Rh2TlP2 (001) (space group I4/mmm, #139) (same orientation, cut at a different position) was studied in r2SCAN+rVV10, where its specific surface energy equals 0.44 J/m2.
Within optB86b-vdW, Dy2CBr2 (space group R-3m, #166) (remark: 4f moments left out) is found to have a magnetic moment per atom of 0.00 μ_B/atom.
Within r²SCAN, BaPr4Ni5 (010) (space group Cmcm, #63) (spin-paired calculation) is found to have a specific surface energy of 0.17 J/m2.
NaLiBa2V2O8 (space group P-3m1, #164) was studied in r²SCAN, where its heat of formation equals -2.78 eV per atom.
Within GGA-PBEsol, TaVO5 (space group P4/nmm, #129) is found to have a modulus of volume elasticity of 121 GPa, a G of 56 GPa and a Young's modulus E of 145 GPa.
Within r2SCAN (Freysoldt), fourfold vacancy beside La in HfO2 at Δμ(O) = −2.4 eV (remark: Fermi level 2 eV below the conduction edge) is found to have a formation energy of 4.28 eV.
Within r²SCAN, antimony oxychloride (SbOCl) (space group P21/c, #14) is found to have a ρ_calc of 4.48 g/cm³, an energy above the convex hull of competing phases of 27 meV atom⁻¹ and a cohesive energy (E_coh) of 3.49 eV per atom.
InSe: monolayer InSe with 3 S added and 1 Se removed, structure d49d22 was studied in PBEsol, where its total energy change from the initial state equals 0.00 eV.
SrBeSi (space group Imma, #74) was studied in r²SCAN, where its magnetic moment per atom equals 0.08 μ_B/atom.
β-magnesium pyrophosphate (space group C2/m, #12) was studied in r²SCAN, where its calculated smallest valence-to-conduction band separation at the same k-point equals 6.60 eV.
Within r2SCAN+rVV10, Ca3PtN (110) (space group Pm-3m, #221) is found to have an electron work function of 2.68 eV.
Within r²SCAN, NaBiNi2O6 (space group P312, #149) is found to have a ρ_calc of 5.56 g/cm³, an energy above the convex hull of competing phases of 104 meV atom⁻¹ and a cohesive energy (E_coh) of 4.08 eV per atom.